1. B<sub>7</sub>CFe<sub>8</sub>Li<sub>16</sub>O<sub>32</sub> (C2, #5): HSE06 volume 9 Å³ per atom
2. Sc2V2C3 (C2/m), (101) surface: r2SCAN+rVV10 γ<sub>surf</sub> 2.2 J m-2
3. MgS<sub>3</sub>Zn<sub>2</sub> (Cmc2<sub>1</sub>, #36): r2SCAN+rVV10 shear modulus G 28 GPa, modulus of elasticity in tension 75 GPa
4. Ba<sub>3</sub>O<sub>6</sub>Ti<sub>2</sub> (I4/mmm, #139): PBEsol density 5.96 g/cc, E<sub>compound</sub> − E<sub>competing</sub> phases 22 meV/atom, DOS at the Fermi level 0.42 per eV per atom